Crystal, Theory, Remark, Result
single cobalt adatom on Cu(111) whose surface layer is a quarter Ni, transition-state theory on PBEsol with r2SCAN+rVV10's prefactor, not checked against measurements; the added element's arrangement is assumed, jump rate per path along the easiest diffusion direction at 25 °C 240000 s⁻¹; jump rate per path along the easiest diffusion direction at 100 °C 6.1e+06 s⁻¹; jump rate per path along the easiest diffusion direction at 250 °C 2.4e+08 s⁻¹; jump rate per path along the easiest diffusion direction at 400 °C 1.8e+09 s⁻¹
"Mn/Au(111) (single adatom, 3% biaxial tensile strain)", transition-state theory on r2SCAN+rVV10, not checked against measurements, jump rate per path along the easiest diffusion direction at 25 °C 1.3e+11 s⁻¹
a single Cu adatom on Pt(111) with a quarter monolayer of S, transition-state theory on PBEsol with r2SCAN+rVV10's prefactor, not checked against measurements; the added element's arrangement is assumed, jump rate per path along the easiest diffusion direction at 25 °C 8.2e+06 s⁻¹; jump rate per path along the easiest diffusion direction at 100 °C 1.1e+08 s⁻¹; jump rate per path along the easiest diffusion direction at 250 °C 1.9e+09 s⁻¹; jump rate per path along the easiest diffusion direction at 400 °C 9.6e+09 s⁻¹
individual O atom on the (0001) surface of Zr, transition-state theory on PBEsol, the same calculation in r2SCAN+rVV10 missed its lab check on barriers, jump rate per path along the easiest diffusion direction at 25 °C 0.086 s⁻¹; jump rate per path along the easiest diffusion direction at 100 °C 56 s⁻¹; jump rate per path along the easiest diffusion direction at 250 °C 90000 s⁻¹; jump rate per path along the easiest diffusion direction at 400 °C 5.4e+06 s⁻¹
lone Cu adatom on biaxially stretched single-layer WSe2 (1.5% tensile strain), transition-state theory on r2SCAN+rVV10, this method missed its lab check on barriers, jump rate per path along the easiest diffusion direction at 25 °C 1.5e+08 s⁻¹; jump rate per path along the easiest diffusion direction at 100 °C 1.3e+09 s⁻¹; jump rate per path along the easiest diffusion direction at 250 °C 1.4e+10 s⁻¹; jump rate per path along the easiest diffusion direction at 400 °C 5.2e+10 s⁻¹
single In adatom on Cl-terminated Si(111) (one Cl per surface Si atom), transition-state theory on r2SCAN+rVV10, this method missed its lab check on barriers; may depend on the cell and k-mesh, jump rate per path along the easiest diffusion direction at 25 °C 1e+10 s⁻¹; jump rate per path along the easiest diffusion direction at 100 °C 2.7e+10 s⁻¹
a single Ir adatom on one layer of pseudomorphic Cu on Ir(111), transition-state theory on PBEsol with r2SCAN+rVV10's prefactor, not checked against measurements; it's partly embedded in the top layer; the added element's arrangement is assumed, jump rate per path along the easiest diffusion direction at 25 °C 4.5 s⁻¹; jump rate per path along the easiest diffusion direction at 100 °C 1200 s⁻¹; jump rate per path along the easiest diffusion direction at 250 °C 750000 s⁻¹; jump rate per path along the easiest diffusion direction at 400 °C 2.6e+07 s⁻¹
"single W adatom on Ru(1 ML, pseudomorphic)/Mo(110)", transition-state theory on r2SCAN+rVV10, "not checked against measurements; probably depends on the cell's size; the added element's arrangement is assumed; the prefactor is assumed, and may be tenfold off", jump rate per path along the easiest diffusion direction at 25 °C 11 s⁻¹; jump rate per path along the easiest diffusion direction at 100 °C 3200 s⁻¹; jump rate per path along the easiest diffusion direction at 250 °C 2.2e+06 s⁻¹; jump rate per path along the easiest diffusion direction at 400 °C 8.8e+07 s⁻¹
single N adatom on unpassivated W-terminated WC(0001), transition-state theory on rev-vdW-DF2 with r2SCAN+rVV10's prefactor, the same calculation in r2SCAN+rVV10 missed its lab check on barriers, jump rate per path along the easiest diffusion direction at 25 °C 2.3e-05 s⁻¹; jump rate per path along the easiest diffusion direction at 100 °C 0.083 s⁻¹; jump rate per path along the easiest diffusion direction at 250 °C 940 s⁻¹; jump rate per path along the easiest diffusion direction at 400 °C 170000 s⁻¹
"lone O ad-atom directly on TaC(100), with no layer in between", transition-state theory on r2SCAN+rVV10, this method missed its lab check on barriers, jump rate per path along the easiest diffusion direction at 25 °C 4.3e-10 s⁻¹; jump rate per path along the easiest diffusion direction at 100 °C 1.2e-05 s⁻¹; jump rate per path along the easiest diffusion direction at 250 °C 1.3 s⁻¹; jump rate per path along the easiest diffusion direction at 400 °C 840 s⁻¹
individual Pd atom on the (110) surface of Nb, transition-state theory on r2SCAN+rVV10, this method missed its lab check on barriers, jump rate per path along the easiest diffusion direction at 25 °C 47000 s⁻¹; jump rate per path along the easiest diffusion direction at 100 °C 1.5e+06 s⁻¹; jump rate per path along the easiest diffusion direction at 250 °C 7.8e+07 s⁻¹; jump rate per path along the easiest diffusion direction at 400 °C 7e+08 s⁻¹
"lone Ge ad-atom directly on AlN(10-10), with no layer in between", transition-state theory on HSE06//r2SCAN+rVV10 with r2SCAN+rVV10's prefactor, "the same calculation in r2SCAN+rVV10 missed its lab check on barriers; assumes that the spin changes freely along the path; only a scale, as the barrier is under 3 kT", jump rate per path along the easiest diffusion direction at 400 °C 2.4e+11 s⁻¹
"Bi/β-Mo2N(001) (single adatom, clean surface)", transition-state theory on rev-vdW-DF2, the same calculation in r2SCAN+rVV10 missed its lab check on barriers, jump rate per path along the easiest diffusion direction at 25 °C 7.2e-13 s⁻¹; jump rate per path along the easiest diffusion direction at 100 °C 6.4e-08 s⁻¹; jump rate per path along the easiest diffusion direction at 250 °C 0.028 s⁻¹; jump rate per path along the easiest diffusion direction at 400 °C 37 s⁻¹
a single Sn adatom on monolayer MoTe2, transition-state theory on rev-vdW-DF2, "the same calculation in r2SCAN+rVV10 missed its lab check on barriers; relaxed in another spin state, of nearly the same energy; assumes that the spin changes freely along the path; functionals disagree on its spin; the prefactor is assumed, and may be tenfold off; only a scale, as the barrier is under 3 kT", jump rate per path along the easiest diffusion direction at 250 °C 1.2e+12 s⁻¹; jump rate per path along the easiest diffusion direction at 400 °C 2.5e+12 s⁻¹
individual fluorine adatom on the surface of monolayer 1T-PtSe2, transition-state theory on rev-vdW-DF2 with r2SCAN+rVV10's prefactor, the same calculation in r2SCAN+rVV10 missed its lab check on barriers, jump rate per path along the easiest diffusion direction at 25 °C 9.7e+08 s⁻¹; jump rate per path along the easiest diffusion direction at 100 °C 5.6e+09 s⁻¹; jump rate per path along the easiest diffusion direction at 250 °C 4.1e+10 s⁻¹; jump rate per path along the easiest diffusion direction at 400 °C 1.3e+11 s⁻¹
a single Ti adatom on monolayer WS2 under 3% of biaxial tension, transition-state theory on r2SCAN+rVV10, this method missed its lab check on barriers; may depend on the cell and k-mesh, jump rate per path along the easiest diffusion direction at 25 °C 120000 s⁻¹; jump rate per path along the easiest diffusion direction at 100 °C 4.3e+06 s⁻¹; jump rate per path along the easiest diffusion direction at 250 °C 2.4e+08 s⁻¹; jump rate per path along the easiest diffusion direction at 400 °C 2.3e+09 s⁻¹
individual Zn atom on the (100) surface of Ni, transition-state theory on r2SCAN+rVV10 with RPBE's prefactor, this method missed its lab check on barriers, jump rate per path along the easiest diffusion direction at 25 °C 8900 s⁻¹; jump rate per path along the easiest diffusion direction at 100 °C 480000 s⁻¹; jump rate per path along the easiest diffusion direction at 250 °C 4.5e+07 s⁻¹; jump rate per path along the easiest diffusion direction at 400 °C 5.5e+08 s⁻¹
individual titanium adatom on the surface of monolayer 1T-ZrS2, transition-state theory on PBEsol with r2SCAN+rVV10's prefactor, the same calculation in r2SCAN+rVV10 missed its lab check on barriers; assumes that the spin changes freely along the path, jump rate per path along the easiest diffusion direction at 25 °C 2e-08 s⁻¹; jump rate per path along the easiest diffusion direction at 100 °C 0.00027 s⁻¹; jump rate per path along the easiest diffusion direction at 250 °C 14 s⁻¹; jump rate per path along the easiest diffusion direction at 400 °C 5600 s⁻¹
a single Sn adatom on Ti(0001), transition-state theory on PBEsol, "the same calculation in r2SCAN+rVV10 missed its lab check on barriers; the program warned about an electronic state; only a scale, as the barrier is under 3 kT", jump rate per path along the easiest diffusion direction at 25 °C 9e+11 s⁻¹; jump rate per path along the easiest diffusion direction at 100 °C 1e+12 s⁻¹; jump rate per path along the easiest diffusion direction at 250 °C 1.2e+12 s⁻¹; jump rate per path along the easiest diffusion direction at 400 °C 1.3e+12 s⁻¹
a single Ga adatom on monolayer 1T-SnS2, transition-state theory on PBEsol with r2SCAN+rVV10's prefactor, the same calculation in r2SCAN+rVV10 missed its lab check on barriers, jump rate per path along the easiest diffusion direction at 25 °C 1.5e+09 s⁻¹; jump rate per path along the easiest diffusion direction at 100 °C 6.2e+09 s⁻¹; jump rate per path along the easiest diffusion direction at 250 °C 3e+10 s⁻¹; jump rate per path along the easiest diffusion direction at 400 °C 7.4e+10 s⁻¹
"a single Zn adatom on TiN(111), with a full layer of NH in the places of the next N", transition-state theory on rev-vdW-DF2 with r2SCAN+rVV10's prefactor, "the same calculation in r2SCAN+rVV10 missed its lab check on barriers; an idealized termination; only a scale, as the barrier is under 3 kT", jump rate per path along the easiest diffusion direction at 25 °C 4.8e+11 s⁻¹; jump rate per path along the easiest diffusion direction at 100 °C 5.1e+11 s⁻¹; jump rate per path along the easiest diffusion direction at 250 °C 5.5e+11 s⁻¹; jump rate per path along the easiest diffusion direction at 400 °C 5.7e+11 s⁻¹
a single Ge adatom on Co(0001), transition-state theory on r2SCAN+rVV10, "this method missed its lab check on barriers; the prefactor is assumed, and may be tenfold off; only a scale, as the barrier is under 3 kT", jump rate per path along the easiest diffusion direction at 250 °C 8.1e+11 s⁻¹; jump rate per path along the easiest diffusion direction at 400 °C 1.9e+12 s⁻¹
"lone Ge ad-atom directly on InP(110), with no layer in between", transition-state theory on HSE06//r2SCAN+rVV10 with r2SCAN+rVV10's prefactor, the same calculation in r2SCAN+rVV10 missed its lab check on barriers, jump rate per path along the easiest diffusion direction at 25 °C 6.4e+06 s⁻¹; jump rate per path along the easiest diffusion direction at 100 °C 8.8e+07 s⁻¹; jump rate per path along the easiest diffusion direction at 250 °C 1.7e+09 s⁻¹; jump rate per path along the easiest diffusion direction at 400 °C 9.1e+09 s⁻¹
"isolated Si adatom on H-covered Ru(0001) (1 ML H, fcc sites)", transition-state theory on r2SCAN+rVV10, this method missed its lab check on barriers, jump rate per path along the easiest diffusion direction at 25 °C 0.27 s⁻¹; jump rate per path along the easiest diffusion direction at 100 °C 140 s⁻¹; jump rate per path along the easiest diffusion direction at 250 °C 170000 s⁻¹; jump rate per path along the easiest diffusion direction at 400 °C 9.1e+06 s⁻¹
adsorbed In monomer on clean ZrO2(-111) (monoclinic phase), transition-state theory on rev-vdW-DF2 with r2SCAN+rVV10's prefactor, the same calculation in r2SCAN+rVV10 missed its lab check on barriers, jump rate per path along the easiest diffusion direction at 25 °C 1.1e+07 s⁻¹; jump rate per path along the easiest diffusion direction at 100 °C 1.3e+08 s⁻¹; jump rate per path along the easiest diffusion direction at 250 °C 2.1e+09 s⁻¹; jump rate per path along the easiest diffusion direction at 400 °C 1e+10 s⁻¹
individual hydrogen adatom on the surface of monolayer 1T-PtS2, transition-state theory on rev-vdW-DF2, "the same calculation in r2SCAN+rVV10 missed its lab check on barriers; the prefactor is assumed, and may be tenfold off", jump rate per path along the easiest diffusion direction at 25 °C 590 s⁻¹; jump rate per path along the easiest diffusion direction at 100 °C 76000 s⁻¹; jump rate per path along the easiest diffusion direction at 250 °C 2.1e+07 s⁻¹; jump rate per path along the easiest diffusion direction at 400 °C 5.1e+08 s⁻¹
a single Ni adatom on Ta(100), transition-state theory on RPBE with r2SCAN+rVV10's prefactor, the same calculation in r2SCAN+rVV10 missed its lab check on barriers, jump rate per path along the easiest diffusion direction at 25 °C 5.3e-07 s⁻¹; jump rate per path along the easiest diffusion direction at 100 °C 0.0032 s⁻¹; jump rate per path along the easiest diffusion direction at 250 °C 65 s⁻¹; jump rate per path along the easiest diffusion direction at 400 °C 16000 s⁻¹
individual P atom on the (111) surface of Pd, transition-state theory on r2SCAN+rVV10 with PBEsol's prefactor, this method missed its lab check on barriers; the slab's magnetism may be an artefact, jump rate per path along the easiest diffusion direction at 25 °C 7.7e+07 s⁻¹; jump rate per path along the easiest diffusion direction at 100 °C 7.4e+08 s⁻¹; jump rate per path along the easiest diffusion direction at 250 °C 9.9e+09 s⁻¹; jump rate per path along the easiest diffusion direction at 400 °C 4.1e+10 s⁻¹
a single Au adatom on monolayer h-BN under 3% of biaxial tension, transition-state theory on r2SCAN+rVV10, "this method missed its lab check on barriers; the prefactor is assumed, and may be tenfold off", jump rate per path along the easiest diffusion direction at 25 °C 1.4e+11 s⁻¹; jump rate per path along the easiest diffusion direction at 100 °C 3.8e+11 s⁻¹
"Ti/W(110) (single adatom, 3% biaxial tensile strain)", transition-state theory on PBEsol with r2SCAN+rVV10's prefactor, not checked against measurements, jump rate per path along the easiest diffusion direction at 25 °C 11000 s⁻¹; jump rate per path along the easiest diffusion direction at 100 °C 540000 s⁻¹; jump rate per path along the easiest diffusion direction at 250 °C 4.6e+07 s⁻¹; jump rate per path along the easiest diffusion direction at 400 °C 5.4e+08 s⁻¹
a single Pd adatom on Al(100), transition-state theory on PBEsol with r2SCAN+rVV10's prefactor, "the same calculation in r2SCAN+rVV10 missed its lab check on barriers; the adatom is partly embedded, or the surface buckles under it", jump rate per path along the easiest diffusion direction at 25 °C 1.5e-13 s⁻¹; jump rate per path along the easiest diffusion direction at 100 °C 2e-08 s⁻¹; jump rate per path along the easiest diffusion direction at 250 °C 0.014 s⁻¹; jump rate per path along the easiest diffusion direction at 400 °C 25 s⁻¹
"Sn/β-Si3N4(0001) (single adatom, clean surface)", transition-state theory on r2SCAN+rVV10, "this method missed its lab check on barriers; the surface is metastable, as it has a lower form", jump rate per path along the easiest diffusion direction at 25 °C 1.0 s⁻¹; jump rate per path along the easiest diffusion direction at 100 °C 310 s⁻¹; jump rate per path along the easiest diffusion direction at 250 °C 210000 s⁻¹; jump rate per path along the easiest diffusion direction at 400 °C 7.8e+06 s⁻¹